Formula; Symmetry; Case; Method; Remark; Isotropic part of the ¹¹⁵In hyperfine interaction [MHz]; Axial hyperfine parameter b for indium-115 (with A∥ = a + 2b) [MHz]
bixbyite In2O3; Ia-3; C on O's site next to Ti on In's site, charge +2, spin 1/2, on the In site with 6 O at a mean 2.19 Å, about C1 symmetry, nucleus: In with 5 O at 2.09 to 2.18 Å, 3.5 Å from the atom with the most spin; HSE; the isotropic part lacks core polarization; 15.3; 2.81